Task: estimate the r2SCAN meta-GGA result for Ag3YS3 (R-3).
Answer: average Ag vibrational frequency ω_av 66 cm-1, average Y vibrational frequency ω_av 132 cm-1 and average S vibrational frequency ω_av 217 cm-1

Q: What does r2SCAN+rVV10 give for C14H12CdN8S2 (P-1)?
A: The average Cd vibrational frequency ω_av is 103 cm-1, the average C vibrational frequency ω_av is 840 cm-1, the average N vibrational frequency ω_av is 658 cm-1, the average H vibrational frequency ω_av is 1637 cm-1 and the average S vibrational frequency ω_av is 231 cm-1.

Q: What does r2SCAN meta-GGA give for Al2Sr2SiO7 (P21)?
A: The average Sr vibrational frequency ω_av is 139 cm-1, the average Al vibrational frequency ω_av is 481 cm-1, the average Si vibrational frequency ω_av is 592 cm-1 and the average O vibrational frequency ω_av is 480 cm-1.

Task: estimate the r2SCAN meta-GGA result for MoDyO4F (P21/c).
Answer: average Dy vibrational frequency ω_av 135 cm-1, average Mo vibrational frequency ω_av 299 cm-1, average O vibrational frequency ω_av 449 cm-1 and average F vibrational frequency ω_av 287 cm-1

Task: estimate the r2SCAN+U result for MnZnF6 (P-31c).
Answer: average Zn vibrational frequency ω_av 183 cm-1, average Mn vibrational frequency ω_av 385 cm-1 and average F vibrational frequency ω_av 329 cm-1

Q: What does r2SCAN meta-GGA give for IrAsTe (P213)?
A: The average Ir vibrational frequency ω_av is 148 cm-1, the average As vibrational frequency ω_av is 214 cm-1 and the average Te vibrational frequency ω_av is 169 cm-1.

Task: estimate the r2SCAN+rVV10 result for TbNaSe2 (R-3m).
Answer: average Na vibrational frequency ω_av 148 cm-1, average Tb vibrational frequency ω_av 105 cm-1 and average Se vibrational frequency ω_av 137 cm-1

Task: estimate the r2SCAN meta-GGA result for TiFeP (Pnma).
Answer: average Ti vibrational frequency ω_av 239 cm-1, average Fe vibrational frequency ω_av 216 cm-1 and average P vibrational frequency ω_av 339 cm-1

Task: estimate the r2SCAN meta-GGA result for indium monoxide (InO) (I4/mmm).
Answer: average In vibrational frequency ω_av 152 cm-1 and average O vibrational frequency ω_av 409 cm-1

Task: estimate the r2SCAN+rVV10 result for NiMnS4 (C2/m).
Answer: average phonon frequency 250 cm-1, Debye temperature from the mean phonon frequency 480 K, largest gap in the phonon spectrum 11 cm-1, vibrational zero-point energy 46.5 meV per atom and specific heat at constant volume at 298 K 0.542 kJ/(kg K)

Task: estimate the r2SCAN meta-GGA result for lithium peroxide (Li2O2) (P42/mnm).
Answer: average Li vibrational frequency ω_av 442 cm-1 and average O vibrational frequency ω_av 386 cm-1

Task: estimate the r2SCAN meta-GGA result for VTa9O25 (I-4).
Answer: average Ta vibrational frequency ω_av 187 cm-1, average V vibrational frequency ω_av 420 cm-1 and average O vibrational frequency ω_av 443 cm-1